Computed values

LiP<sub>2</sub>Se<sub>6</sub>Y (R3)
functional: r²SCAN+D4
E<sub>f</sub>: -0.88 eV per atom

Bi<sub>2</sub>O<sub>11</sub>Ra<sub>4</sub>Sr<sub>2</sub> (I4/mmm)
functional: DFT (r2SCAN)
E<sub>f</sub>: -2.26 eV per atom

P2NHF4 (C2/c)
functional: r²SCAN+D4
E<sub>f</sub>: -1.75 eV per atom

CoF<sub>18</sub>Fe<sub>5</sub>Li<sub>3</sub> (P321)
functional: r²SCAN+U
E<sub>f</sub>: -2.68 eV per atom

BiCaO<sub>3</sub> (Pnma)
functional: DFT (r2SCAN)
E<sub>f</sub>: -1.97 eV per atom

AuNbZn (P-6m2)
functional: DFT (r2SCAN)
E<sub>f</sub>: -0.11 eV per atom

Cs<sub>2</sub>F<sub>6</sub>FeTl (Fm-3m)
functional: DFT-PBE
E<sub>f</sub>: -2.40 eV per atom

NpRu2 (Fd-3m)
functional: DFT-PBE
E<sub>f</sub>: 0.01 eV per atom